DFT results

1. NaAg$_3$Sr$_2$S$_4$ (Cm): r2SCAN+rVV10 (remark: doubtful: it includes the strain energy of another functional's geometry) E$_f$ -1.26 eV/atom
2. Hf2ZrC2N (I4mm): PET-OMAD-S (machine-learned potential) E$_f$ -1.36 eV/atom
3. Li$_3$YAs$_2$ (P$\bar{3}$m1): PET-OMAD-S (machine-learned potential) E$_f$ -1.02 eV/atom
4. BaSrS$_2$O$_8$ (R$\bar{3}$): MACE-MPA-0+D3(BJ) (machine-learned potential) E$_f$ -2.49 eV/atom